Computed values

We ran PBEsol on ZrTiNi6 (space group Cmmm) and found that its mean density of states in a window of roughly ±0.2 eV centred on EF is 0.773 states/eV per atom. We ran PBE0 on pyrite-type SiN2 (-2.4% (001) biaxial strain) and found that its calculated E_gap is 7.72 eV. When SrZnCdF6 (space group P312) (-1% (0001) biaxial strain) is calculated with MN15, the V/N is 15.2 Å^3/atom. We ran r2SCAN on Cd2MgSeTe2 (space group P3m1) and found that its ρ is 4.979 g/cm³, its average distance from each atom to its closest neighbor is 2.709 Å, its lattice parameter a is 4.517 Å, its lattice parameter c is 11.01 Å and its average of the 4 shortest interatomic distances from the Mg site is 2.726 Å. When NbMoNiAl (space group F-43m) is calculated with HSE06, the mean density of states in a window of roughly ±0.2 eV centred on EF is 0.102 states/eV per atom, the G_Hill is 86.13 GPa, the Young's modulus (Voigt–Reuss–Hill average) is 224.9 GPa, the C11 is 313.8 GPa, the C12 is 132.4 GPa and the C44 is 83.23 GPa. When HfPb2 (space group Cmcm) is calculated with HSEsol+SOC, the V/N is 24.0 Å^3/atom. We ran PBEsol on Na2SrCdCl6 (space group Fm-3m) and found that its calculated Eg^dir is 3.681 eV. We ran PBEsol+U+D4 on Cd3Se2Te (space group P3m1) (remark: without LO-TO splitting) and found that its highest phonon wavenumber at q = 0 (without LO–TO splitting) is 194 cm⁻¹. We ran HSE06 on La2Se3 (space group C2/m) (fixed Y2Se3 cell) and found that its calculated E_gap is 1.86 eV. Experiment gives unstrained La2Se3 (I-43d) a band gap of 2.3 eV. When Pd3Hg (space group I4/mmm) is calculated with PBEsol+DMFT, the max. long-lived d moment (PM state) is 0.022 μ_B, the maximum instantaneous local moment of a d shell is 0.579 μ_B and the m*/m_band is 1.045. When Zr4Cd (space group I4/mmm) is calculated with PBEsol, the V/N is 21.7 Å^3/atom. We ran r2SCAN+SOC on TaNbMo (space group Imma) and found that its formation energy from the elements is 0.02 eV/atom. When BaMg2AgSi (space group I4mm) is calculated with r2SCAN, the lattice parameter a is 4.580 Å, the lattice parameter c is 12.02 Å, the ρ is 4.240 g/cm³ and the average distance from each atom to its closest neighbor is 2.874 Å. When Rb2SCl6 (space group Fm-3m) (on the lattice of Rb2SeCl6) is calculated with r2SCAN, the total (electronic + ionic) dielectric constant is 8.1. When Bi2RuAlO6 (space group R-3) is calculated with MACE-MPA-0 (machine-learned potential), the V/N is 12.1 Å^3/atom. When Al2In2N2PAs (space group Pmm2) is calculated with r2SCAN, the mean density of states in a window of roughly ±0.2 eV centred on EF is 0.143 states/eV per atom. We ran PBEsol on BaAgO2 (space group Cmmm) and found that its mean density of states in a window of roughly ±0.2 eV centred on EF is 0.461 states/eV per atom. We ran PBEsol+D3(BJ) on Cu2GeTe3 (space group Imm2) ((010)-plane biaxial strain: +2%, cell clamped out of plane) and found that its mean density of states in a window of roughly ±0.2 eV centred on EF is 0.225 states/eV per atom. We ran BEEF-vdW on LiCuH (space group P4/mmm) and found that its in-plane ρλ product is 8.671 10⁻¹⁶ Ω m² and its out-of-plane (c-axis) ρλ product is 10.78 10⁻¹⁶ Ω m². We ran BEEF-vdW on Ti4MoAl3 (space group P4/mmm) and found that its V/N is 16.1 Å^3/atom. When BaMgAu2In2 (space group P-3m1) is calculated with HSEsol, the bulk elastic modulus is 59 GPa. We ran HSEsol on TaWN2 (space group Cmc21) and found that its mean density of states in a window of roughly ±0.2 eV centred on EF is 0.360 states/eV per atom. We ran LDA on ZnGaAsS (space group R3m) and found that its V/N is 20.5 Å^3/atom. When Mg3GeTe4 (space group I-42m) is calculated with r2SCAN+rVV10, the V/N is 34.4 Å^3/atom.